r2SCAN+rVV10 run on bare, siloxane-bridged (0001) surface of α-quartz SiO2, reaction H2S → SH* + H* (dissociative adsorption), calculated in a cell of 1.44 square nanometers (remark: the saddle covers only part of the step; the saddle may be that of another motion; charges from the smooth valence density) finished: net Bader charge of the reacting Si at the TS = 3.15 e, net Bader charge of the reacting O at the TS = -1.53 e, net Bader charge of the reacting S at the TS = -0.65 e, net Bader charge of the reacting H at the TS = 0.69 e